{"formula": "SbTiO3", "sg": "P4mm", "xc": "GGA-PBE", "remark": "doubtful: it includes the strain energy of another functional's geometry", "formation enthalpy [eV/atom]": -1.90}
{"formula": "MoN", "sg": "P-6m2", "case": "constrained to the NbN lattice", "xc": "rSCAN", "density of states N(E) averaged over approximately EF ± 0.2 eV [states/eV per atom]": 0.609, "average electron speed at the Fermi level [10⁵ m/s]": 5.670}